Compound & Symmetry & System & Method & Remark & Result \\
\hline
short-circuited Pd(111)/HfO2(001)/Pd(111) capacitor with a polar Pca2_1 film & - & 8 cation planes thick, fcc Pd strained to fit the film, abrupt single-domain model, polarization counted from cubic fluorite, planes counted from the interface that the polarization points away from & r²SCAN+rVV10 & not checked against measurements; the electrode is strained by up to 5.3%; an electrode reconstructed & mean cation Bader charge q_Bader in cation plane 7 2.66 e; mean cation Bader charge q_Bader in cation plane 8 2.46 e \\
MoO(NH2)(OH)(ad) → MoO(H2O)(NH)(ad) step on the Mo/N termination of β-Mo2N(001) & - & - & RPBE//rev-vdW-DF2 & - & reaction barrier measured from the adsorbed reactant 1.08 eV \\
Mo5 cluster on Cu(111) & - & minimum-energy piled-up or vertical arrangement & r²SCAN+rVV10 & - & min. d(Mo–Mo), intracluster 2.28 Å; d_min(Cu_surf) 2.55 Å; qB(cluster) 1.11 e; ms of the cluster (Hirshfeld, net) 0.0 μB; cluster–support adhesion energy, E_adh (gas-phase cluster fixed in the adsorbed geometry as reference, positive for binding) 9.68 eV \\
Ti & P63/mmc & Ag diffusing by the vacancy mechanism, on the Ti sublattice, in a pair with one Ti vacancy & RPBE on r²SCAN geometries & not checked against measurements & Em in the (001) plane 0.67 eV; upper bound on the migration barrier for three-dimensional diffusion 0.82 eV; energy of the highest solute–vacancy exchange transition state above the lowest-energy solute–vacancy pair 0.67 eV; impurity–vacancy binding energy (positive if attractive) 0.15 eV \\
1T-HfS2 & - & W atom occupying a Hf lattice site & HSE06 & - & emission FWHM at room temperature for hole capture in charge state -1 0.35 eV \\
bare RuAl(110) & - & I atom (in ISi; bonded to Si) of reacted SiI4 (split into ISi (on Ru) and 3 × I (on Ru)), coverage 1.00 per nm² & r²SCAN on r²SCAN+rVV10 geometries & other products may be lower; a charge-transfer final state, so the main line may lie higher & Bader charge on core-ionised I, counting the hole's positive charge 0.00 e; change in adsorbate Bader electron population from the ground state to the core-hole state (overestimates electron transfer) 0.96 \\
OH⁻ formation from gaseous MoF4(OH) by electron-induced ion-pair dissociation, leaving MoF4⁺ & - & - & CCSD(T)//ωB97X-D3(BJ) & not checked against measurements; some of this molecule's thresholds have a large triples correction & thermodynamic threshold (T = 0 K) 11.16 eV \\
o-HfO2 & Pca21 & Pd atom occupying a Hf lattice site & HSE06 & less sure for a partly filled d or f shell; the carriers may be the host's own; a charge may not be stable; the host's gap may be too narrow & charge-state transition level (+/2+) referenced to the VBM 0.53 eV; charge-state transition level (+/2+) under the CBM 5.55 eV \\
amorphous In-Ga-Zn oxide (In:Ga:Zn = 1:3:2) & - & Ga atom (bonded to 4 O; 3.48 Å from the defect) at interstitial H (charge -1; as H on metal; nearest metals In at 1.8 Å, Zn at 2.0 Å, In at 2.8 Å, Ga at 2.9 Å and Zn at 3.2 Å) & r2SCAN & not checked against measurements; a learned potential made the glass; usually not the lowest form at this charge; without the cell's charged background, about 0.2 eV higher per unit of positive charge; with the core hole its sign may differ & Ga 1s BE shift (initial state only) vs. mean Ga BE of the defect-free film 0.03 eV; initial-state ΔBE(Ga 1s) vs. the same atom without the defect -0.10 eV \\
Co & Fm-3m & freestanding 1.73 nm (100) film, 10-atomic-layer-thick film & PBEsol & this method missed its lab check on elements' work functions & workfunction ϕ 4.78 eV \\
3C-SiC & - & Co atom occupying a Si lattice site, q = +1, defect density 1×10²⁰ cm⁻³, without phonon-carrier scattering & PBEsol (partly with r²SCAN force constants) + T-matrix and Boltzmann transport & the same calculation in r2SCAN missed its lab check on dopants that give free carriers; from a small supercell, whose images affect the defect strongly & mean phonon-defect scattering rate at 2 THz (mass perturbation only) 0.10 ns⁻¹; mean phonon-defect scattering rate at 3 THz (mass perturbation only) 0.63 ns⁻¹; mean phonon-defect scattering rate at 4 THz (mass perturbation only) 2.8 ns⁻¹; mean phonon-defect scattering rate at 6 THz (mass perturbation only) 42 ns⁻¹; mean phonon-defect scattering rate at 8 THz (mass perturbation only) 90 ns⁻¹; mean phonon-defect scattering rate at 12 THz (mass perturbation only) 40 ns⁻¹ \\
SiCl4 adsorbed on bare AlN(10-10) & - & coverage 1.08 per nm², intact & r²SCAN+rVV10 & at best metastable, as a reacted form is lower in r2SCAN+rVV10 & d_min(Cl_ads-Al_surf) 2.67 Å; largest-magnitude change in Si-Cl bond length on adsorption (signed) 0.029 Å \\
dissociation of adsorbed CH3CH2C into adsorbed CH3CHC and H on Ru(0001) & - & - & harmonic transition-state theory on optB88-vdW//rev-vdW-DF2 & the same calculation in rev-vdW-DF2 missed its lab check on barriers & log10 of the forward rate coefficient in s⁻¹ at 200 °C 9.1; log10 of the forward rate coefficient in s⁻¹ at 300 °C 9.7; log10 of the forward rate coefficient in s⁻¹ at 400 °C 10.1; log10 of the reverse reaction rate per site in s⁻¹ at unit coverages and 300 °C 8.0 \\
Gd dopant on the Hf site at the 180° (010) domain wall in orthorhombic Pca2_1 Hf0.5Zr0.5O2 & - & tetragonal pattern preserved, polar layers aligned, layered cation ordering alternating along c, charge state -1, defect at (0, 0, 0) in the nonpolar parent cell, one defect per 53 Å² of wall area, wall motion with O remaining inside its cation tetrahedron & r²SCAN on r²SCAN+rVV10 geometries & not checked against measurements; uncorrected for its images' field, which can attract the wall & maximum cumulative energy rise as the domain wall passes the defect, easier direction 0.322 eV; overall DW propagation barrier across the defect site (harder direction) 0.415 eV \\
gaseous NiCl2(NH3)⁺ & - & cation of: amminedichloronickel & ωB97M-V//ωB97X-D3(BJ) & a ground state's spin is unsure; spin-contaminated & multiplicity of the electronic ground state 2 \\
adsorbed O2 on the silicon-terminated (210) surface of HfSi (indexed with b < c < a) & - & - & RPBE//rev-vdW-DF2 & the same calculation in rev-vdW-DF2 missed its lab check; some starts fell apart, so it may be short-lived & adsorption energy, with more negative values meaning stronger binding -2.06 eV; formation energy ΔEf with respect to gaseous H2O and H2 2.66 eV \\